crystal, symmetry, case, functional, remark, result
W2Ag4CuNi, "P4/nmm, #129", -, MACE-MPA-0 (machine-learned potential), without LO-TO splitting, highest-frequency Γ mode without LO–TO splitting 191 cm^-1
Cu6SnO8, Fm-3m, at 6 GPa, PBEsol, -, cell volume per atom 12.2 Å³ per atom
Hf6PtSn, "P3, #143", -, PBEsol, -, DOS near EF (about ±0.4 eV) 0.825 states/eV per atom; E − E(Pm-3 ordering) -31.32 meV atom⁻¹
In7PAs6, "R3m, #160", -, r²SCAN+rVV10, doubtful: it includes the strain energy of another functional's geometry, heat of formation -0.35 eV atom⁻¹